Computed values

Q: What does rev-vdW-DF2 give for atomic O adsorbed on Mo(110) precovered with 1.1 PhEt per nm² (1.75 nm² cell, PhEt: ethylbenzene)?
A: The shortest interfacial O–Mo bond, adsorbate O to surface Mo is 2.05 Å.